According to LDA, the (100) surface of NbWSi4 (C2/m) (4.0 Å film) has a work function of 4.53 eV.
At the r2SCAN level, a (11-20)-oriented surface of WTaN2 (P3m1) (d_slab = 7.6 Å) shows a work function of 3.58 eV.
According to WC, a (10-10) film of Fe2Cr (roughly 10 Å in thickness, corresponding to a {211} face of the cubic parent) has a work function of 4.54 eV.
At the PBE level, a (110)-oriented surface of BiNb (I41md) (d_slab = 8.2 Å) shows a work function of 3.83 eV.
At the WC level, a (111)-oriented surface of Ga3Ti (Pm-3m) (d_slab = 4.5 Å) shows a work function of 4.36 eV.
According to r2SCAN, a (100)-oriented surface of NbTiO4 (P-421m) (d_slab = 4.8 Å) (remark: doubtful) has a work function of 4.42 eV.
At the PBEsol level, a (001)-oriented surface of Ti2GeSi3 (P2/c) (d_slab = 6.4 Å) shows a work function of 3.95 eV.
At the PBE level, a (11-20)-oriented surface of Si2CGe (R3m) (d_slab = 7.1 Å) shows a work function of 4.67 eV.
At the r2SCAN level, a (10-10)-oriented surface of AgYMg (P-62m) (d_slab = 13.1 Å) shows a work function of 3.20 eV.
According to LDA, a (100)-oriented surface of C38-type manganese aluminum germanide (d_slab = 3.9 Å) has a work function of 4.37 eV.
According to optB86b-vdW, a (001)-oriented surface of Zr2HfN3 (Immm) (d_slab = 9.6 Å) has a work function of 3.11 eV.
At the PBEsol level, a (010)-oriented surface of GaLi2 (Cmcm) (d_slab = 18.7 Å) shows a work function of 3.67 eV.
According to PBE, a (100)-oriented surface of VRuO4 (Cmmm) (d_slab = 9.8 Å) has a work function of 5.34 eV.
At the HSE06 level, a neutral Se vacancy (V(Se)) in a sheet of Sn2SeS3 (36-atom host supercell) (remark: doubtful: the cell's symmetry or starting geometry may have kept it from a lower structure) shows a work function of 5.10 eV.
According to PBE, the (100) surface of RuCuAl4 (P4/nmm) (10.3 Å film) has a work function of 4.36 eV.
According to PBEsol, a (11-20)-oriented surface of BiIn2 (P63/mmc) (d_slab = 5.4 Å) has a work function of 4.30 eV.
At the PBEsol level, a (001)-oriented surface of CuCo2 (P2/m) (d_slab = 18.2 Å) shows a work function of 5.02 eV.
According to PBEsol+SOC, a (11-20)-oriented surface of niobium phosphide (P-6m2) (d_slab = 4.9 Å) has a work function of 4.44 eV.
At the r2SCAN level, a Sc atom occupying a Mo lattice site (Sc(Mo)) in a sheet of MoWS3Se (dopant: Sc, 16.7%) (remark: doubtful) shows a work function of 5.89 eV.
According to PBE, a (11-20)-oriented surface of NiFeSe2 (P-3m1) (d_slab = 5.4 Å) (remark: doubtful) has a work function of 4.75 eV.
At the LDA level, a sheet of ZrHfS2Te2 (Pm) (layer count 2) shows a work function of 4.99 eV.
At the PBEsol+D3(BJ) level, the (110) surface of β-SrSi2 (I41/amd) (4.7 Å film) shows a work function of 2.96 eV.
At the PBEsol level, a (100)-oriented surface of PbMg (Pmma) (d_slab = 8.0 Å) shows a work function of 3.77 eV.
According to PBE, the (0001) surface of 4H-Ge (P63/mmc) (20.0 Å film, hydrogen-capped) has a work function of 4.28 eV.
At the PBE level, a (010)-oriented surface of MnP-type palladium monosilicide (Pnma) (d_slab = 8.7 Å) shows a work function of 4.67 eV.
At the r2SCAN level, a (11-20)-oriented surface of CrMo3N4 (P-6m2) (d_slab = 5.6 Å) (remark: doubtful) shows a work function of 4.25 eV.
At the r2SCAN level, a (010)-oriented surface of MoW2NbSi8 (Cmmm) (d_slab = 11.9 Å) shows a work function of 4.53 eV.
According to PBE, a (110)-oriented surface of face-centered cubic cobalt (d_slab = 12.4 Å) has a work function of 4.41 eV. Experiment gives Co (fcc, Fm-3m) a work function of 5 eV.
According to LDA, a (100)-oriented surface of NiPtSi2 (Pmn21) (d_slab = 6.9 Å) has a work function of 5.10 eV.
According to r2SCAN, a (010)-oriented surface of CuNiCo (Imm2) (d_slab = 3.6 Å) has a work function of 4.71 eV.
At the PBE level, a (010) film of FeCo (approximately 8 Å thick, {110} in cubic notation, with ruthenium replacing the outermost iron) shows a work function of 4.87 eV.
According to PBEsol, a (001)-oriented surface of face-centered cubic ruthenium (d_slab = 9.4 Å) has a work function of 4.97 eV. When Ru (P63/mmc) is measured, the work function is 5.52 eV ((001) face).